Calculated properties

Within SevenNet-0 (machine-learned potential), AlPbP (R3m, no. 160) is found to have an energy of formation of -0.27 eV per atom.
Cu2ZrP2 (P-3m1) was studied in WC, where its energy of formation equals -0.72 eV per atom.
CsNaMgO2 (C2/c) was studied in MACE-MPA-0 (machine-learned potential), where its energy of formation equals -1.83 eV per atom.
CsK2Bi (Immm) was studied in r2SCAN, where its energy of formation equals -0.53 eV per atom.
Within PBEsol, LaSc2AlN4 (Pmmm, no. 47) is found to have an energy of formation of -1.46 eV per atom.
Within PBEsol, MgCaGe2P4 (I-4) is found to have an energy of formation of -0.37 eV per atom.
Within PBEsol, LiSrN (P42/mmc, no. 131) is found to have an energy of formation of -0.59 eV per atom.
ordered Sc3Ag2Al0.5In0.5 (I4/mmm, no. 139) was studied in r2SCAN, where its energy of formation equals -0.37 eV per atom.
Nb2H (C222, no. 21) was studied in PET-OMAD-S (machine-learned potential), where its energy of formation equals -0.19 eV per atom.
RbNaCdO2 (C2/m, no. 12) was studied in rev-vdW-DF2 (remark: doubtful: it includes the strain energy of another functional's geometry), where its energy of formation equals -1.28 eV per atom.
Within r2SCAN, ErPtBi (F-43m) is found to have an energy of formation of -1.15 eV per atom.
Pd9CdIn2 (P-3m1, no. 164) was studied in PET-MAD-S 1.6 (machine-learned potential), where its energy of formation equals -0.43 eV per atom.
Within vdW-DF3-opt1, ordered Hf1.5Zr0.5Sn (P-4m2, no. 115) (remark: doubtful: it includes the strain energy of another functional's geometry) is found to have an energy of formation of -0.37 eV per atom.
Within optB88-vdW, Hf2AuCu (P4/mmm) (remark: doubtful: it includes the strain energy of another functional's geometry) is found to have an energy of formation of -0.27 eV per atom.
Within AM05, Cu2CdTiSTe3 (Cm) (remark: doubtful: it includes the strain energy of another functional's geometry) is found to have an energy of formation of -0.33 eV per atom.
ordered TlAgSe0.5Te0.5 (P-6m2, no. 187) was studied in MACE-MPA-0 (machine-learned potential), where its energy of formation equals -0.25 eV per atom.
ordered In0.2Ga0.8P0.8Sb0.2 (Cm, no. 8) was studied in r²SCAN+SOC (remark: doubtful: it includes the strain energy of another functional's geometry), where its energy of formation equals -0.40 eV per atom.
Within OFR2, FeB-type LaSi (remark: doubtful: the cell isn't fully relaxed) is found to have an energy of formation of -0.79 eV per atom. As measured, it has a formation enthalpy of -130 kJ/mol (298 K).
Within rVV10, SnAs2S2Te2 (R3m, no. 160) is found to have an energy of formation of -0.15 eV per atom.
Within r2SCAN, MgCdPtO4 (Imma, no. 74) is found to have an energy of formation of -1.53 eV per atom.
Be2CuAlTe4 (I-42m, no. 121) was studied in r2SCAN, where its energy of formation equals -0.43 eV per atom.
Within HSE06, V4Rh4Ga2BiSb (I-4, no. 82) is found to have an energy of formation of -0.42 eV per atom.
Within HSE06, ordered Sn0.5Si0.5O2 (Pnc2, no. 30) is found to have an energy of formation of -2.07 eV per atom.
BaSrBiSbO6 (R3, no. 146) was studied in PBEsol, where its energy of formation equals -2.10 eV per atom.
Within HSE06, SnNiSb (F-43m, no. 216) (remark: doubtful: it includes the strain energy of another functional's geometry) is found to have an energy of formation of -0.11 eV per atom.
CuGaSeTe (I212121, no. 24) was studied in PBEsol, where its energy of formation equals -0.32 eV per atom.
Zr6GaSi (P-6m2, no. 187) was studied in LAK (remark: doubtful: it includes the strain energy of another functional's geometry), where its energy of formation equals -0.28 eV per atom.
ordered Mg0.25Cd0.75Te (P3m1, no. 156) was studied in TM, where its energy of formation equals -0.46 eV per atom.
Within TM, W3Ni2 (C2/m, no. 12) (remark: doubtful: it includes the strain energy of another functional's geometry) is found to have an energy of formation of 0.06 eV per atom.
TiPdGe (P-62m, no. 189) was studied in HSE06 (remark: doubtful: it includes the strain energy of another functional's geometry), where its energy of formation equals -0.80 eV per atom.
CdAl4P4Te (R3m, no. 160) was studied in mBEEF, where its energy of formation equals -0.62 eV per atom.
SnGeSb2S5 (R3m) was studied in LDA (remark: doubtful: it includes the strain energy of another functional's geometry), where its energy of formation equals -0.30 eV per atom.